First-principles data

With DFT-r2SCAN, we obtain for γ-LiAlO₂ a pressure coefficient of the band gap dE_g/dP of 55.7 meV/GPa, a theoretical band gap volume deformation potential of -5.61 eV, a theoretical logarithmic volume derivative of the minimum direct bandgap of -5.61 eV and a K of 101 GPa.
Calculations on Ag₃F₄ (space group I4̄2d, tetragonal) with r²SCAN + SOC yield a fluorine orbital moment m_orb for S ∥ c of -0.007 μB and a m_L(F) with spins along the a direction of -0.002 μB.
Calculations on Pd5Pt4Ag (space group P4/mmm) with DFT-r2SCAN yield a magnetic moment per atom of 0.23 μB/atom.
Calculations on CaMgPd₂ (space group P4/mmm, tetragonal) with DFT-r2SCAN yield an asymmetry parameter η of the Pd EFG tensor of 0.00, a Pd quadrupolar coupling constant C_Q (absolute value) of 32.0 MHz and a maximum palladium nuclear quadrupole resonance (NQR) frequency of 9.59 MHz.
With r²SCAN+rVV10, we obtain for C8H4Cl2N2S2 (space group P-1) an average Bader volume of C of 9.1 Å³, an average Bader volume of H of 6.3 Å³, an average Bader volume of N of 18.3 Å³, an average Bader volume of S of 25.2 Å³ and an average Bader volume of Cl of 28.9 Å³.
Calculations on Y3IrB7 (space group Cmcm) with DFT-r2SCAN yield a CIE L* of 69, an a* coordinate in CIELAB color space of 3, a b* value of 1 and a CIELAB chroma C* of 4.
Calculations on Ta₃Nb₂Pt (space group P4/mmm, tetragonal) with DFT-r2SCAN yield a compression modulus of 214 GPa.
With DFT-r2SCAN, we obtain for Ag₈AuIn₂ (space group C2/m, monoclinic) an Ag 4d PDOS per atom integrated over occupied states of 9.8, a band center ε_4d − E_F of occupied Ag states of -4.94 eV, an Au 5d PDOS per atom integrated over occupied states of 9.8, a band center ε_5d − E_F of occupied Au states of -4.25 eV, an In 5s PDOS per atom integrated over occupied states of 1.4 and a band center ε_5s − E_F of occupied In states of -5.81 eV.
With DFT-r2SCAN, we obtain for K₅CdF₈ (space group I4̄, tetragonal) a maximum ρλ over the transport axes of 409 ×10⁻¹⁶ Ω m² and a charge-current spin polarization P_j of -100 %.
Calculations on CeGaTe2 (space group P21/m) with r²SCAN+rVV10 yield a hole effective mass m_h* at 6° to the [101̄] axis of 16 m_0, a hole effective mass m_h* at 15° to the [101] axis of 22 m_0 and a b-axis hole mass m_h,b of 25 m_0.
Calculations on AcSeI (space group P4/nmm, tetragonal) with r²SCAN+rVV10 yield an electron density-of-states effective mass of 0.93 m_0, an effective density of states for electrons at T = 300 K of 2.3e+19 per cm³, an energy difference between the first and second conduction bands of 0.00 eV, a hole effective mass m_h* of 0.89 m_0, an effective hole mass for density of states calculations of 3.0 m_0 and a hole effective density of states (Nv) at 300 K of 1.3e+20 per cm³.
Calculations on K₃YSb₂Te₆ (space group C2/m, monoclinic) with r²SCAN+rVV10 yield an effective mass of electrons of 0.46 m_0.
With DFT-r2SCAN, we obtain for CrNpOSe₂ (space group C2/m, monoclinic) a Np-projected spin moment magnitude from a calculation with spin-orbit coupling of 3.16 μB and a total spin mag. moment incl. SO coupling of 6.87 μB per formula unit.
With r²SCAN+U, we obtain for Nd₂NiO₄ (space group Cmce, orthorhombic) an electron density-of-states effective mass of 1.5 m_0, an effective density of states for electrons at T = 300 K of 4.7e+19 per cm³, a gap to the next-higher conduction band in the same spin channel of 0.10 eV, a hole effective mass m_h* of 1.1 m_0, an effective hole mass for density of states calculations of 2.6 m_0 and a hole effective density of states (Nv) at 300 K of 1e+20 per cm³.
With DFT-r2SCAN, we obtain for Fe₁₃Si₂ (space group P1̄, triclinic) a magnetic moment per atom of 2.17 μB/atom.
Calculations on Rb₂PbMnCl₆ (space group Fm3̄m, cubic) with r²SCAN+U+rVV10 yield a Mn-projected spin moment magnitude from a calculation with spin-orbit coupling of 4.44 μB.
Calculations on Pd₁₃Ge₂ (space group P1̄, triclinic) with DFT-r2SCAN yield a closest Pd–Ge contact distance of 2.44 Å and a minimum Pd–Pd interatomic distance of 2.67 Å.
With r²SCAN+rVV10 shifted to the HSE06 gap, we obtain for C₅H₆O₂S₃Se (space group P2₁/c, monoclinic) a theoretical energy difference ΔE (absorption onset minus band gap) of 0.11 eV, an energy at which direct absorption first reaches 10 per micrometre of 2.80 eV, a direct contribution to the absorption coefficient at 589 nm of 0.00 per μm and an ideal solar cell efficiency for a 0.5 μm thick absorber with direct absorption only of 8.7 %.
Calculations on ScZn11Si (space group C2/m) with DFT-r2SCAN yield a CIE L* of 87, an a* coordinate in CIELAB color space of -1, a b* value of -1 and a CIELAB chroma C* of 1.
With DFT-r2SCAN, we obtain for CuGa₂GeO₆ (space group P1, triclinic) an elastic stiffness C24 of 49.6 GPa, an elastic stiffness C25 of -0.7 GPa, an elastic stiffness C26 of 7.7 GPa, an elastic stiffness C34 of 36.1 GPa, an elastic stiffness C35 of -15.2 GPa and an elastic stiffness C36 of 8.6 GPa.
Calculations on C14H14N8NiO2 (space group P21/c) with DFT-HSE06 yield a theoretical energy gap of 2.89 eV.
Calculations on TaFe₂Ru (space group P4mm, tetragonal) with DFT-r2SCAN yield a maximum ρλ over the transport axes of 33.9 ×10⁻¹⁶ Ω m² and a charge-current spin polarization P_j of -13 %.
With DFT-r2SCAN, we obtain for Sr₂Pt₄InSb₃ (space group P4̄m2, tetragonal) a ρ of 10.3 g/cm3.
With DFT-r2SCAN, we obtain for Ti₂Ru₅SiB₂ (space group P4/mbm, tetragonal) an average Bader volume of Ti of 9.3 Å³, an average Bader volume of Ru of 15.7 Å³, an average Bader volume of Si of 10.6 Å³ and an average Bader volume of B of 7.2 Å³.